DFT results

## zircon-type hafnium(IV) silicate, point defect Sb_{Hf}, charge 0, spin 1/2, about D2d symmetry, nucleus: Sb with 8 O at 2.15 to 2.32 Å, part of the defect and with the most spin
r2SCAN on HSE06 geometries results
remark: this charge is never the stable one
quadrupole coupling eQVzz/h of ¹²¹Sb: -45.8 MHz
net spin on the atom (in its Voronoi cell): 0.348 electrons